Calculated properties

Task: estimate the LAK on r²SCAN geometries result for an O atom (of a hydroxyl; neighbours Ga at 1.87 Å (which has 4 O), Ga at 1.94 Å (5 O); H at 0.990 Å; 0.99 Å from the defect) at interstitial H (charge +1; as a hydroxyl; nearest metals Zn at 2.3 Å, Ga at 2.4 Å, Zn at 2.5 Å, Ga at 2.6 Å and Zn at 3.1 Å) in amorphous In-Ga-Zn-O (In:Ga:Zn = 1:1:4) (remark: such values missed their lab check; a learned potential made the glass; includes a lasting rearrangement of the glass).
Answer: ¹⁷O quadrupole coupling constant (C_Q) 7.35 MHz and electric field gradient asymmetry parameter 0.67

Q: What does LAK on r²SCAN geometries give for an O atom (bonded to 2 In and 1 Zn at 1.93 to 2.09 Å) in non-crystalline InGaZnO4 formed by cooling at 3 kelvin per picosecond (quenched structure 6, no defects) (remark: such values missed their lab check; a learned potential made the glass)?
A: The ¹⁷O quadrupole coupling constant (C_Q) is 3.50 MHz.

Q: What does r2SCAN meta-GGA give for an O atom (bonded to 3 In; 3.58 Å from the defect) at an O vacancy (charge +2; the missing O was bonded to 2 In and 2 Ga; nearest metals Ga at 2.3 Å, In at 2.4 Å, Ga at 2.4 Å, In at 2.4 Å and Ga at 3.3 Å) in amorphous indium-gallium oxide (1:2 In:Ga) (remark: such values missed their lab check; a learned potential made the glass)?
A: The ¹⁷O quadrupole coupling constant (C_Q) is 5.93 MHz and the electric field gradient asymmetry parameter is 0.43.

Q: What does HSE06 on r²SCAN geometries give for an O atom (bonded to 2 In and 2 Zn; 2.90 Å from the defect) at interstitial H (charge -1; as H on metal; nearest metals Zn at 1.7 Å, In at 2.1 Å, In at 3.0 Å, Zn at 3.3 Å and In at 3.9 Å) in amorphous indium-zinc oxide (2:1 In:Zn) (remark: such values missed their lab check; a learned potential made the glass; usually not the lowest form at this charge)?
A: The ¹⁷O quadrupole coupling constant (C_Q) is 1.32 MHz.

Task: estimate the LAK on r²SCAN geometries result for an O atom (bonded to 1 In and 2 Ga; 3.07 Å from the defect) at an O vacancy holding one H (charge -1; as H on metal; the missing O was bonded to 1 In and 2 Ga; nearest metals In at 1.9 Å, Ga at 2.0 Å, Ga at 2.8 Å, Ga at 3.5 Å and Ga at 3.6 Å) in amorphous indium-gallium oxide (1:5 In:Ga) (remark: such values missed their lab check; a learned potential made the glass; it may ionize in a larger cell; metals trap two of the electrons, and in HSE06 such forms are almost never as stable as charge +1).
Answer: ¹⁷O quadrupole coupling constant (C_Q) 4.48 MHz

Task: estimate the HSE06 on r²SCAN geometries result for an O atom (bonded to 4 In; 4.00 Å from the defect) at an O vacancy (charge 0; the missing O was bonded to 3 In and 1 Zn; nearest metals In at 1.9 Å, Zn at 2.3 Å, In at 2.4 Å, In at 2.5 Å and Zn at 2.8 Å) in amorphous In-Ga-Zn-O (In:Ga:Zn = 2:1:3) (remark: such values missed their lab check; a learned potential made the glass; it may ionize in a larger cell).
Answer: ¹⁷O quadrupole coupling constant (C_Q) -2.13 MHz

Task: estimate the r2SCAN meta-GGA result for an O atom (bonded to 3 Ga; 2.89 Å from the defect) at interstitial H (charge +1; as a hydroxyl; nearest metals Ga at 2.4 Å, Zn at 2.6 Å, Ga at 2.7 Å, Ga at 2.9 Å and Zn at 3.0 Å) in amorphous In-Ga-Zn-O (In:Ga:Zn = 1:3:2) (remark: such values missed their lab check; a learned potential made the glass).
Answer: ¹⁷O quadrupole coupling constant (C_Q) 5.97 MHz and electric field gradient asymmetry parameter 0.10

Q: What does HSE06 on r²SCAN geometries give for an O atom (bonded to 1 In and 2 Ga; to 2 In and 2 Ga without the defect; 3.05 Å from the defect) at an O vacancy holding one H (charge +1; as H on metal; the missing O was bonded to 2 In and 1 Ga; nearest metals Ga at 1.8 Å, In at 2.1 Å, In at 2.6 Å, In at 3.2 Å and In at 3.7 Å) in amorphous In-Ga-Zn oxide (In:Ga:Zn = 3:1:1) (remark: such values missed their lab check; a learned potential made the glass)?
A: The ¹⁷O quadrupole coupling constant (C_Q) is 5.13 MHz.

Q: What does r2SCAN meta-GGA give for an O atom (bonded to 1 In, 1 Ga and 1 Zn; 3.35 Å from the defect) at an O vacancy holding two H (charge 0; as two H on metals; the missing O was bonded to 1 In, 1 Ga and 2 Zn; nearest metals Zn at 1.9 Å, Zn at 2.0 Å, In at 2.2 Å, Ga at 2.3 Å and Ga at 3.6 Å) in amorphous In-Ga-Zn oxide (In:Ga:Zn = 1:4:1) (remark: such values missed their lab check; a learned potential made the glass; includes a lasting rearrangement of the glass)?
A: The ¹⁷O quadrupole coupling constant (C_Q) is 5.81 MHz and the electric field gradient asymmetry parameter is 0.25.

Task: estimate the r²SCAN with semicore states result for an O atom (bonded to 4 In at 2.15 to 2.26 Å) in amorphous indium-zinc oxide (5:1 In:Zn) (quenched structure 6, no defects) (remark: such values missed their lab check; a learned potential made the glass).
Answer: ¹⁷O quadrupole coupling constant (C_Q) 2.35 MHz

Q: What does r²SCAN with semicore states give for an O atom (bonded to 1 Ga and 3 Zn at 1.84 to 2.07 Å) in amorphous gallium-zinc oxide (1:5 Ga:Zn) (quenched structure 4, no defects) (remark: such values missed their lab check; a learned potential made the glass)?
A: The ¹⁷O quadrupole coupling constant (C_Q) is 2.99 MHz.

Q: What does r2SCAN meta-GGA give for an O atom (bonded to 3 Ga; 2.87 Å from the defect) at two interstitial H from a split H2 (charge 0; as one H on metal and a hydroxyl; the metals nearest to either H are Ga at 1.6 Å, Ga at 2.4 Å, Ga at 2.5 Å, Zn at 2.8 Å and Ga at 3.0 Å) in amorphous gallium-zinc oxide (5:1 Ga:Zn) (remark: such values missed their lab check; a learned potential made the glass)?
A: The ¹⁷O quadrupole coupling constant (C_Q) is 5.13 MHz and the electric field gradient asymmetry parameter is 0.12.

Q: What does HSE06 on r²SCAN geometries give for an O atom (bonded to 1 In and 2 Ga; 3.14 Å from the defect) at an O vacancy holding one H (charge +1; as H on metal; the missing O was bonded to 1 In and 2 Ga; nearest metals Ga at 1.9 Å, In at 2.3 Å, Ga at 2.8 Å, In at 3.5 Å and In at 3.6 Å) in amorphous In-Ga oxide (In:Ga = 1:1) (remark: such values missed their lab check; a learned potential made the glass)?
A: The ¹⁷O quadrupole coupling constant (C_Q) is -5.94 MHz.

Q: What does LAK on r²SCAN geometries give for an O atom (bonded to 2 In and 1 Ga; to 3 In and 1 Ga without the defect; 2.10 Å from the defect) at an O vacancy (charge +2; the missing O was bonded to 3 In and 1 Ga; nearest metals Ga at 1.8 Å, In at 2.1 Å, In at 2.1 Å, In at 2.6 Å and Ga at 3.8 Å) in amorphous indium-gallium oxide (2:1 In:Ga) (remark: such values missed their lab check; a learned potential made the glass; includes a lasting rearrangement of the glass)?
A: The ¹⁷O quadrupole coupling constant (C_Q) is 5.18 MHz.

Q: What does r²SCAN with semicore states give for an O atom (bonded to 1 Ga and 3 Zn at 1.87 to 2.14 Å) in amorphous In-Ga-Zn-O (In:Ga:Zn = 1:1:2) (quenched structure 7, no defects) (remark: such values missed their lab check; a learned potential made the glass)?
A: The ¹⁷O quadrupole coupling constant (C_Q) is -2.24 MHz.

Task: estimate the HSE06 on r²SCAN geometries result for an O atom (bonded to 2 In and 1 Ga; 2.64 Å from the defect) at an O vacancy holding two H (charge +2; as one H on metal and a hydroxyl; the missing O was bonded to 3 In and 1 Ga; nearest metals Ga at 2.0 Å, In at 2.1 Å, In at 2.2 Å, In at 2.4 Å and In at 3.6 Å) in amorphous indium-gallium oxide (3:1 In:Ga) (remark: such values missed their lab check; a learned potential made the glass).
Answer: ¹⁷O quadrupole coupling constant (C_Q) 5.49 MHz

Task: estimate the LAK on r²SCAN geometries result for an O atom (bonded to 3 In and 1 Zn; 3.20 Å from the defect) at interstitial H (charge +1; as a hydroxyl; nearest metals Zn at 2.5 Å, Zn at 2.6 Å, In at 2.8 Å, In at 2.8 Å and In at 3.2 Å) in amorphous In-Ga-Zn oxide (In:Ga:Zn = 2:1:2) (remark: such values missed their lab check; a learned potential made the glass; includes a lasting rearrangement of the glass).
Answer: ¹⁷O quadrupole coupling constant (C_Q) -2.40 MHz

Task: estimate the HSE06 on r²SCAN geometries result for an O atom (bonded to 3 Ga; 3.68 Å from the defect) at interstitial H (charge +1; as a hydroxyl; nearest metals Ga at 2.3 Å, In at 2.6 Å, Ga at 2.8 Å, Ga at 2.8 Å and Ga at 2.9 Å) in amorphous In-Ga-Zn-O (In:Ga:Zn = 1:2:1) (remark: such values missed their lab check; a learned potential made the glass).
Answer: ¹⁷O quadrupole coupling constant (C_Q) 6.62 MHz

Q: What does LAK on r²SCAN geometries give for an O atom (bonded to 2 Ga and 1 Zn at 1.83 to 2.06 Å) in amorphous gallium-zinc oxide (1:1 Ga:Zn) (quenched structure 6, no defects) (remark: such values missed their lab check; a learned potential made the glass)?
A: The ¹⁷O quadrupole coupling constant (C_Q) is 4.91 MHz.

Q: What does LAK on r²SCAN geometries give for an O atom (bonded to 3 In; 2.86 Å from the defect) at interstitial H (charge -1; as H on metal; nearest metals Zn at 1.6 Å, In at 2.0 Å, In at 3.3 Å, In at 3.3 Å and Zn at 3.4 Å) in amorphous In-Ga-Zn-O (In:Ga:Zn = 5:1:6) (remark: such values missed their lab check; a learned potential made the glass; usually not the lowest form at this charge)?
A: The ¹⁷O quadrupole coupling constant (C_Q) is 4.87 MHz.

Q: What does LAK on r²SCAN geometries give for an O atom (bonded to 4 In; 3.99 Å from the defect) (the higher in coupling of 2 such) at interstitial H (charge -1; as a hydroxyl; nearest metals In at 2.4 Å, In at 2.5 Å, In at 2.7 Å, In at 2.9 Å and In at 2.9 Å) in In2O3 in the amorphous state (remark: such values missed their lab check; a learned potential made the glass; it may ionize in a larger cell; metals trap two of the electrons, and in HSE06 such forms are almost never as stable as charge +1; includes a lasting rearrangement of the glass)?
A: The ¹⁷O quadrupole coupling constant (C_Q) is 3.27 MHz.

Task: estimate the HSE06 on r²SCAN geometries result for an O atom (bonded to 3 In and 1 Ga; 3.65 Å from the defect) at an O vacancy (charge 0; the missing O was bonded to 3 In and 1 Ga; nearest metals In at 1.9 Å, In at 2.1 Å, In at 2.4 Å, Ga at 2.4 Å and Ga at 3.7 Å) in amorphous In-Ga-Zn-O (In:Ga:Zn = 3:2:1) (remark: such values missed their lab check; a learned potential made the glass; it may ionize in a larger cell).
Answer: ¹⁷O quadrupole coupling constant (C_Q) 5.62 MHz

Q: What does LAK on r²SCAN geometries give for an O atom (bonded to 1 In, 1 Ga and 1 Zn; 3.57 Å from the defect) at interstitial H (charge +1; as a hydroxyl; nearest metals Ga at 2.5 Å, In at 2.6 Å, In at 2.6 Å, In at 2.8 Å and Zn at 3.2 Å) in amorphous In-Ga-Zn-O (In:Ga:Zn = 2:3:1) (remark: such values missed their lab check; a learned potential made the glass; includes a lasting rearrangement of the glass; the sign means little, as η is near 1)?
A: The ¹⁷O quadrupole coupling constant (C_Q) is -5.23 MHz.

Q: What does LAK on r²SCAN geometries give for an O atom (bonded to 1 Ga and 2 Zn; 3.92 Å from the defect) at interstitial H (charge -1; as a hydroxyl; nearest metals Zn at 2.6 Å, Zn at 2.6 Å, In at 2.6 Å, In at 2.6 Å and Ga at 2.7 Å) in amorphous In-Ga-Zn oxide (In:Ga:Zn = 5:1:3) (remark: such values missed their lab check; a learned potential made the glass; metals trap two of the electrons, and in HSE06 such forms are almost never as stable as charge +1; includes a lasting rearrangement of the glass)?
A: The ¹⁷O quadrupole coupling constant (C_Q) is 1.80 MHz.